cubic Cu (space group Fm-3m, #225), Mo_Cu-B_i pair, periodic simulation cell of 108 sites; PBEsol on rescaled r2SCAN geometries (remark: not checked against measurements; the lone B has another site of nearly the same energy; only an order of magnitude, with no vibrational entropy); equilibrium log₁₀[c_pair/(c1 c2)] in dilute solution at 100 °C (c1 and c2 for unpaired atoms, all concentrations per host atom): 9.0; equilibrium log₁₀[c_pair/(c1 c2)] in dilute solution at 400 °C (c1 and c2 for unpaired atoms, all concentrations per host atom): 5.4